Computed values

At the PET-OMat-S (machine-learned potential) level, MgPt4ZnSb (P4/mmm) shows a volume of 17.2 Å3/atom.
According to PET-OMat-S (machine-learned potential), InGa<sub>2</sub>P<sub>3</sub> (I-4m2, tetragonal) ((001) biaxial strain, ε = -3%) has a strain energy per atom of 14.86 meV per atom and a ⟨σ<sub>∥</sub>⟩ (tension positive) of -3.639 GPa.
At the HSE06+BSE level, RbCdYF<sub>6</sub> (P312, trigonal) shows an electron–hole binding energy of the lowest direct excitonic state of 2.106 eV, an energy of the lowest optically active exciton of 5.144 eV and a BSE refractive index at 589 nm of 1.492.
At the r2SCAN level, Ru4CuAl5 (P4/mmm) shows an E<sub>f</sub> of -0.67 eV/atom.
At the HSE06+BSE level, ScGaAl2N4 (P3m1) (-0.5% uniaxial strain along [0001]) shows an electron–hole binding energy of the lowest direct excitonic state of 0.356 eV, an energy of the lowest optically active exciton of 3.982 eV and a BSE refractive index at 589 nm of 2.414.
At the LDA level, YFeB (P4/nmm) (remark: doubtful: the result may owe much to the strain of another method's geometry) shows a magnetic moment of 0.39 μB per atom.
According to PET-MAD-S 1.6 (machine-learned potential), LaTiCu<sub>2</sub>Ga (I-4m2, tetragonal) has a volume of 18.7 Å3/atom.
At the r2SCAN level, MgTlInCl<sub>4</sub> (Cm, monoclinic) shows a calculated E<sub>g</sub> of 3.11 eV.